Calculated properties

Crystal & Space group & System & Method & Remark & Result \\
\hline
triclinic LaPdO4 & P-1, no. 2 & - & PBEsol+DMFT & - & largest paramagnetic-state d-shell local moment at long times 0.738 μ_B; max. instantaneous d moment 1.196 μ_B \\
CaK$_2$Se$_2$ & P-3m1, #164 & - & PBEsol+D3(BJ) & - & directional harmonic mean hole mass ⟨1/m$_h$*⟩⁻¹ 2.308 mₑ \\
La3Li3Bi4 & I-43d & - & hybrid DFT (HSE06) & doubtful: it includes the strain energy of another functional's geometry & formation energy -0.9 eV/atom \\
Pb$_2$AlTaO$_6$ & P4/mmm, #123 & - & hybrid DFT (HSE06) & - & strong optical absorption onset E$_{onset}$ at 10 μm⁻¹ 4.400 eV; 589 nm reflectivity 17.63 %; refractive index at 589 nm 2.448; extinction coefficient at 589 nm 0.000; refractive index at 193 nm 2.463; extinction coefficient at 193 nm 2.029 \\
CsCl-type CoSi & Pm-3m, #221 & -0.5% axial strain in the [111] direction & DFT-PBEsol & - & mean atomic volume 10 A^3/atom \\
Sc$_4$AuAg$_2$Al & R-3m, #166 & - & PET-OMAD-S (machine-learned potential) & - & bulk modulus K 90 GPa \\
Sr$_2$Au$_2$InGa$_5$ & C2, #5 & - & DFT-PBEsol & - & density of electronic states g(E) within roughly 0.2 eV on either side of the Fermi level 0.374 states/eV per atom; isotropic shear modulus μ (Hill approximation) 29.45 GPa; Hill Young's modulus E$_H$ 77.03 GPa; ν (Hill average) 0.308; isotropic aggregate V$_P$ 3.643 km/s; S-wave velocity of the polycrystalline material 1.920 km/s \\
Ag$_5$Te$_2$Cl & C2/m, #12 & - & DFT-PBEsol & doubtful: it relaxed to a cell whose proportions differ from the given one's by over 8%; without LO-TO splitting & maximum zone-center phonon frequency (no LO-TO splitting) 189 cm^-1 \\
Zn$_3$CdS$_2$Se$_2$ & R-3m, #166 & - & DFT (r2SCAN) & - & density of electronic states g(E) within roughly 0.2 eV on either side of the Fermi level 0.143 states/eV per atom \\
Lu$_3$ScSb$_4$ & Pm-3m, #221 & -1.5% axial strain in the [111] direction & rMS-RPBEl & - & mean atomic volume 27 A^3/atom \\
Al3Sc2In2N7 & I4/mmm & - & PET-OMat-S (machine-learned potential) & - & isotropic shear modulus μ (Hill approximation) 125.4 GPa; Hill Young's modulus E$_H$ 306.9 GPa; elastic tensor component C$_{11}$ 393.4 GPa; elastic tensor component C$_{12}$ 42.68 GPa; elastic tensor component C$_{13}$ 123.5 GPa; elastic tensor component C$_{33}$ 297.4 GPa \\
Zr$_6$In$_2$N & P4/mmm, #123 & -1% axial strain in the [110] direction & DFT (r2SCAN) & - & density of electronic states g(E) within roughly 0.2 eV on either side of the Fermi level 0.931 states/eV per atom; E$_{strain}$ 0.808 meV atom⁻¹; uniaxial stress σ (positive in tension) -1.210 GPa \\
PbRhF$_6$ & R-3m, #166 & - & DFT-PBEsol & - & density of electronic states g(E) within roughly 0.2 eV on either side of the Fermi level 0.745 states/eV per atom; spin polarization P close to the Fermi level -90.09 %; maximum spin magnetic moment on a single atom 0.641 μ_B \\
Ge6H12N3OP & R3m & - & DFT (LDA) & - & calculated electronic band gap 2.5 eV \\
Ta$_5$Hf$_3$ & P4/mmm, #123 & fixed Ta$_5$Nb$_3$ cell & DFT (r2SCAN) & - & density of electronic states g(E) within roughly 0.2 eV on either side of the Fermi level 1.359 states/eV per atom \\
CrCo3S4 & P-43m & -1% biaxial strain in the (001) plane & v2-sregTM & doubtful: the average over energy may be far from the value at the Fermi level itself, and can even change the other way & density of electronic states g(E) within roughly 0.2 eV on either side of the Fermi level 0.875 states/eV per atom \\
Co$_4$Al$_3$Ge & Pmmm, #47 & -3% axial strain in the [001] direction & WC & - & net magnetization 0.0 μB/atom \\
FeNi$_5$ & P4/mmm, #123 & (001) plane strained biaxially by +3% & HSEsol & - & density of electronic states g(E) within roughly 0.2 eV on either side of the Fermi level 0.469 states/eV per atom; spin polarization P close to the Fermi level -49.73 %; maximum spin magnetic moment on a single atom 3.244 μ_B \\
Hf$_2$OF$_5$ & Immm, #71 & - & SCAN+rVV10 & - & calculated electronic band gap 0.0 eV \\
Al$_2$TaC$_2$ & Immm, #71 & P = 4.5 GPa & DFT (r2SCAN) & - & maximum distance from Ta to its first-shell neighbors 2.170 Å; change in cell volume -2.223 % \\
YZr$_3$N$_4$ & P6$_3$/mmc, #194 & - & DFT-PBEsol & - & mean atomic volume 12 A^3/atom \\
CaLiAs & P-6m2, #187 & - & DFT (LDA) & - & mean atomic volume 20 A^3/atom \\
BeZn$_3$SeTe$_3$ & Amm2, #38 & - & hybrid DFT (HSE06) & - & mean atomic volume 26 A^3/atom \\
HgV$_2$O$_6$ & Amm2, #38 & - & DFT-PBEsol & - & minimum optical phonon frequency ω$_{min}$ at the Γ point (imaginary modes negative) 31.51 cm^-1 \\